Q: What does r²SCAN-D4//ωB97X-D3(BJ) give for the gas-phase dissociative ionization e⁻ + BCl3(py) → BCl2(py) + Cl⁺ + 2 e⁻ (py: pyridine) (remark: not checked against measurements)?
A: The thermochemical threshold at 0 K is 16.55 eV.

Q: What does PBE0-D3(BJ)//ωB97X-D3(BJ) give for the gas-phase dissociative ionization e⁻ + BeCl → Be + Cl⁺ + 2 e⁻ (remark: not checked against measurements)?
A: The thermochemical threshold at 0 K is 17.13 eV.

Task: estimate the r²SCAN-D4//ωB97X-D3(BJ) result for the gas-phase ion-pair formation e⁻ + Si(NMe2)3(NEtMe) → Si(NMe2)2(NEtMe)⁺ + NMe2⁻ + e⁻ (remark: not checked against measurements).
Answer: thermochemical threshold at 0 K 8.39 eV

Task: estimate the CCSD(T)//ωB97X-D3(BJ) result for the H⁻ + SiH(CF<sub>3</sub>)⁺ ion-pair channel of gas-phase SiH<sub>2</sub>(CF<sub>3</sub>) under electron impact (remark: not checked against measurements).
Answer: thermochemical threshold at 0 K 11.73 eV

Task: estimate the r²SCAN-D4//ωB97X-D3(BJ) result for the gas-phase dissociative ionization e⁻ + BuPO3H2 → CH3CH2CH2CH2PO2OH⁺ (rearranged) + H + 2 e⁻ (parent molecule: butylphosphonic acid) (remark: not checked against measurements).
Answer: thermochemical threshold at 0 K 12.10 eV

Task: estimate the r²SCAN-D4//ωB97X-D3(BJ) result for the gas-phase dissociative electron attachment e⁻ + Ru(CO)4(PF3) → Ru(CO)3(PF3)⁻ + CO (remark: not checked against measurements).
Answer: thermochemical threshold at 0 K -0.69 eV

Task: estimate the PBE0-D3(BJ)//ωB97X-D3(BJ) result for the ionizing collision of an electron with a free SOF molecule producing SO + F⁺ + 2e (remark: not checked against measurements).
Answer: thermochemical threshold at 0 K 21.05 eV

Task: estimate the r²SCAN-D4//ωB97X-D3(BJ) result for the gas-phase ion-pair formation e⁻ + Ru(CO)4(SMe2) → Ru(CO)4⁻ + Me2S⁺ + e⁻ (remark: not checked against measurements).
Answer: thermochemical threshold at 0 K 7.43 eV

Task: estimate the PBE0-D3(BJ)//ωB97X-D3(BJ) result for the gas-phase dissociative ionization e⁻ + Mg(NH2)(OtBu) → Mg(NH2) + OtBu⁺ (rearranged) + 2 e⁻ (remark: not checked against measurements).
Answer: thermochemical threshold at 0 K 9.83 eV

Task: estimate the B2GP-PLYP-D3(BJ)//ωB97X-D3(BJ) result for dissociative ionization of gaseous Pd(CO)<sub>2</sub> to Pd(CO)⁺ + CO + 2e⁻ by electron impact (remark: not checked against measurements).
Answer: thermochemical threshold at 0 K 10.21 eV

Task: estimate the r²SCAN-D4//ωB97X-D3(BJ) result for the gas-phase ion-pair formation e⁻ + ZnEt(iBu) → ZnEt⁻ + iBu⁺ (rearranged) + e⁻ (remark: not checked against measurements).
Answer: thermochemical threshold at 0 K 8.48 eV

Task: estimate the ωB97M-V//ωB97X-D3(BJ) result for the gas-phase dissociative electron attachment e⁻ + BHMeCl → BHMe + Cl⁻ (remark: not checked against measurements).
Answer: thermochemical threshold at 0 K 1.84 eV

Q: What does r²SCAN-D4//ωB97X-D3(BJ) give for the gas-phase dissociative ionization e⁻ + ZrH3Cl → ZrH2Cl + H⁺ + 2 e⁻ (remark: not checked against measurements; a structure keeps a stray imaginary mode)?
A: The thermochemical threshold at 0 K is 16.58 eV.

Task: estimate the PBE0-D3(BJ)//ωB97X-D3(BJ) result for dissociative electron ionisation of isolated AlCl2(NSi2H6) to AlCl(NSi2H6)⁺ + Cl + 2e⁻ (cation rearranged) (remark: not checked against measurements).
Answer: thermochemical threshold at 0 K 11.79 eV

Q: What does B2GP-PLYP-D3(BJ)//ωB97X-D3(BJ) give for dissociative ionization of gaseous InF<sub>2</sub>(NH<sub>2</sub>) to InF<sub>2</sub>⁺ + NH<sub>2</sub> + 2e⁻ by electron impact (remark: not checked against measurements)?
A: The thermochemical threshold at 0 K is 11.91 eV.

Q: What does r²SCAN-D4//ωB97X-D3(BJ) give for the gas-phase dissociative ionization e⁻ + Sn(iPr)(NMe2)3 → Sn(NMe2)3⁺ + iPr + 2 e⁻ (remark: not checked against measurements)?
A: The thermochemical threshold at 0 K is 8.33 eV.